SiMe3(OEt) adsorbed on α-cristobalite SiO2(101) with 2.4 OSiMe3 and 2.4 OH per nm², coverage 0.61 per nm², intact; ωB97M-V//r2SCAN+rVV10 (remark: not checked against measurements; distant slab atoms move, so it may depend on the cell's size; one of several forms of this termination); adsorption energy, negative when adsorption is favourable: -0.71 eV
CpH adsorbed on bare RuAl(110), undissociated, 1.00 molecules/nm²; rev-vdW-DF2 (remark: the same calculation in r2SCAN+rVV10 missed its lab check); adsorption energy, negative when adsorption is favourable: -2.08 eV
SiMeCl3 adsorbed on a free monolayer of MoS2, undissociated, 0.72 molecules/nm²; r2SCAN+rVV10 (remark: not checked against measurements); adsorption energy, negative when adsorption is favourable: -0.37 eV
W(NtBu)2(NMe2)2 adsorbed on β-Si3N4(0001) with 6.0 OH and 6.0 NH per nm², undissociated, 0.67 molecules/nm²; r2SCAN+rVV10 (remark: not checked against measurements; the surface is metastable, as it has a lower form); adsorption energy, negative when adsorption is favourable: -1.06 eV
TiCl$_4$ on the unhydroxylated, clean rutile TiO$_2$(110) slab, undissociated, 0.87 molecules/nm²; rev-vdW-DF2//r2SCAN+rVV10 (remark: not checked against measurements; depends on the slab's thickness; at best metastable, as a reacted form is lower in r2SCAN+rVV10); adsorption energy, negative when adsorption is favourable: -0.61 eV
Al(N(CH3)2)2(iPr-amd) adsorbed on Al/Ni-terminated NiAl(110), iPr-amd: N,N'-diisopropylacetamidinate; optB88-vdW//rev-vdW-DF2 (remark: the same calculation in rev-vdW-DF2 missed its lab check); surface binding energy of the adsorbate, E$_b$ (negative if bound): -2.16 eV; formation energy referenced to solid Al and gas-phase CH$_4$, NH$_3$ and H$_2$: 6.17 eV
SiCl$_4$ on clean α-Al$_2$O$_3$(1-102), undissociated, 0.82 molecules/nm²; rev-vdW-DF2//r2SCAN+rVV10 (remark: not checked against measurements; a bond of the surface opens); adsorption energy, negative when adsorption is favourable: -1.75 eV
CH$_3$C(O)NCH$_2$ adsorbed on the Cu(111) surface; r2SCAN+rVV10//rev-vdW-DF2 (remark: the same calculation in rev-vdW-DF2 missed its lab check); surface binding energy of the adsorbate, E$_b$ (negative if bound): -1.80 eV; E$_{form}$ using CH$_4$, NH$_3$, H$_2$O and H$_2$ gases as references: 3.78 eV
NMe3 adsorbed on bare θ-TaN(0001), ending in Ta, coverage 1.12 per nm², intact; vdW-DF2 (remark: the same calculation in r2SCAN+rVV10 missed its lab check; the surface is metastable, as it has a lower form); adsorption energy, negative when adsorption is favourable: -0.84 eV
SiMe4 adsorbed on bare Ti(0001), undissociated, 0.84 molecules/nm²; r2SCAN+rVV10 (remark: this method missed its lab check; the slab's magnetism is unchecked; the slab's magnetism is probably much exaggerated); adsorption energy, negative when adsorption is favourable: -0.40 eV
CO$_2$ on TiN(111) with θ(O) = 1 ML in the next N lattice positions and θ(H) = 1/3 ML on top of the O, undissociated, 1.08 molecules/nm²; vdW-DF2 (remark: not checked against measurements; an idealized termination); adsorption energy, negative when adsorption is favourable: -0.39 eV
O$_3$ on acac-precovered Ru(0001) (1.9 acac/nm²), 1.59 nm² cell, acac: acetylacetonate; r2SCAN+rVV10//rev-vdW-DF2 (remark: the same calculation in rev-vdW-DF2 missed its lab check on clean surfaces; includes a transfer of charge that depends on the cell, and is probably overstated; an adsorbed state may be short-lived; only a state on top of the layer, and a chemisorbed one may have been missed; it may split as it lands); surface binding energy of the adsorbate, E$_b$ (negative if bound): -0.67 eV
SiF$_2$I$_2$ adsorbed on Si-terminated t-WSi$_2$(112); rev-vdW-DF2 (remark: this method missed its lab check); surface binding energy of the adsorbate, E$_b$ (negative if bound): -0.56 eV; E$_{form}$ using HF, SiH$_4$, HI and H$_2$ gases as references: -4.31 eV
BH$_2$F adsorbed on the Mo(321) surface; rev-vdW-DF2 (remark: this method missed its lab check); surface binding energy of the adsorbate, E$_b$ (negative if bound): -1.99 eV; formation energy relative to BH$_3$(g), HF(g) and H$_2$(g): -3.42 eV
SiH$_2$F$_2$ on Ni-terminated δ-Ni$_2$Si(100), axes b < a < c; RPBE//rev-vdW-DF2 (remark: the same calculation in rev-vdW-DF2 missed its lab check); surface binding energy of the adsorbate, E$_b$ (negative if bound): -1.15 eV; formation energy relative to HF(g), SiH$_4$(g) and H$_2$(g): -3.37 eV
CO adsorbed on Si-terminated CoSi2(111) precovered with 2.7 Co per nm², 1.12 nm² cell; rev-vdW-DF2 (remark: this method missed its lab check on clean surfaces; the program warned about an electronic state); surface binding energy of the adsorbate, E$_b$ (negative if bound): -2.08 eV; change in adsorption energy relative to the clean surface (positive = weaker binding): -0.55 eV
SiMeCl3 adsorbed on bare Co(0001), coverage 1.19 per nm², intact; vdW-DF2 (remark: the same calculation in r2SCAN+rVV10 missed its lab check; at best metastable, as a reacted form is lower in r2SCAN+rVV10); adsorption energy, negative when adsorption is favourable: -0.39 eV
atomic H adsorbed on hydroxylated monoclinic HfO2(-111), with 2.3 terminal OH, 2.3 bridging OH and 2.3 H2O per nm², 0.76 adsorbates per nm²; HSE06-D3//r2SCAN+rVV10 (remark: not checked against measurements; the program warned about an electronic state); adsorption energy, negative when adsorption is favourable: -0.55 eV; E$_{ads}$ (vs. ½ H$_2$): 1.72 eV
CHCCHCHCCH adsorbed on the W(110) surface; r2SCAN+rVV10//rev-vdW-DF2 (remark: the same calculation in rev-vdW-DF2 missed its lab check); surface binding energy of the adsorbate, E$_b$ (negative if bound): -9.46 eV; E$_f$ (vs. CH$_4$(g), H$_2$(g)): 3.14 eV
benzotriazole adsorbed on bare Ge(100), with buckled dimers (p(2×2)), undissociated, 0.78 molecules/nm²; RPBE-D3//r2SCAN+rVV10 (remark: the same calculation in r2SCAN+rVV10 missed its lab check); adsorption energy, negative when adsorption is favourable: -0.99 eV
H$_2$S adsorbed on hydroxylated bixbyite Y$_2$O$_3$(111) with 3.1 × 10¹⁴ bridging OH per cm², undissociated, 0.52 molecules/nm²; RPBE-D3//r2SCAN+rVV10 (remark: not checked against measurements; at best metastable, as a reacted form is lower in r2SCAN+rVV10); adsorption energy, negative when adsorption is favourable: -0.59 eV
Zr(NEtMe)4 adsorbed on Si(100)-(2×1), with one F on each dimer atom, undissociated, 0.42 molecules/nm²; r2SCAN+rVV10 (remark: not checked against measurements; partly dissociated, with a bond stretched by over 18%; at best metastable, as a reacted form is lower in r2SCAN+rVV10); adsorption energy, negative when adsorption is favourable: -1.62 eV
TaCl$_5$ on 4H-polytype SiC(0001) whose top Si atoms each carry one OH, undissociated, 1.02 molecules/nm²; rev-vdW-DF2//r2SCAN+rVV10 (remark: not checked against measurements; an idealized termination); adsorption energy, negative when adsorption is favourable: -0.37 eV
H$_2$S on GaN(0001) terminated by a 3:1 mix of NH$_2$ and NH$_3$ on the top Ga atoms, undissociated, 0.95 molecules/nm²; rev-vdW-DF2//r2SCAN+rVV10 (remark: not checked against measurements; the slab has an unscreened polarization field); adsorption energy, negative when adsorption is favourable: -0.22 eV